crystal & system & functional & remark & result \\
\hline
dimer-reconstructed Si(100)-(2×1) surface with each dimer atom capped by one H & etch step (*O)2(*SiH)SiH + HCl(g) → (*O)2SiHCl + *SiH2 (HCl breaking the Si-Si dimer bond; O inserted in two of its back bonds), 1.18 nm² cell & r2SCAN+rVV10 & - & zero-point vibrational energy correction to the barrier from the adsorbed state -0.04 eV; ΔZPE‡ (separated reactants → TS) -0.02 eV; ZPVE correction to the adsorption energy before reaction 0.03 eV; reaction ZPE change, ΔZPE_rxn (product minus separated reactants) 0.07 eV \\
low-cristobalite SiO$_2$(101) with 4.9 single silanol groups per square nanometre & reaction O-H* + SiMe3Cl + NH3 → O-SiMe3* + NH3·HCl (first ligand exchange), 1.63 nm² cell & r2SCAN+rVV10 & the saddle covers only a later part of the step & ΔZPE of the activation barrier, relative to the path's initial state -0.09 eV; difference in zero-point energy between the transition state and the separated reactants 0.06 eV \\
Si(110) surface with its remaining dangling bonds terminated by H & reaction C2H2(g) → C2H2* (addition to dangling bonds; one C atom bonds to each site) at two top atoms that surface each other across a trough (bare Ge and bare Ge), 1.25 nm² cell & r2SCAN+rVV10 & - & zero-point correction to E$_a$ from the adsorbed state -0.02 eV; difference in zero-point energy between the transition state and the separated reactants -0.01 eV; change in zero-point energy on adsorption, before reaction 0.01 eV; difference in zero-point energy between the product and the separated reactants (product minus reactants) 0.13 eV \\